Task: estimate the DFT (r2SCAN) result for interstitial H next to interstitial H in monoclinic HfO2 in P21/c.
Answer: binding energy (positive if they attract) (H_i(+1) + H_i(+1) → H_i–H_i(+2)) -0.15 eV, binding energy (positive if they attract) (H_i(-1) + H_i(+1) → H_i–H_i(0)) 1.09 eV and binding energy (positive if they attract) (H_i(-1) + H_i(-1) → H_i–H_i(-2)) -0.09 eV

Task: estimate the hybrid DFT (HSE06) result for Al on Zr's site next to Sc on Zr's site in monoclinic ZrO2 in P21/c.
Answer: binding energy (positive if they attract) (Fermi level at mid-gap) -0.08 eV and binding energy (positive if they attract) (Fermi level at the conduction band's bottom) -0.08 eV